* amorphous InGaZnO4 of low density (4.75 g/cm³), Ga atom (bonded to 4 O; 2.20 Å from the defect) at an O vacancy holding one H (charge +1; as H on metal; the missing O was bonded to 1 In, 1 Ga and 1 Zn; nearest metals Zn at 1.8 Å, Ga at 2.2 Å, In at 2.2 Å, Ga at 3.2 Å and Zn at 3.7 Å): LAK on r²SCAN geometries (remark: such values missed their lab check; a learned potential made the glass) C_Q(⁷¹Ga) 22.4 MHz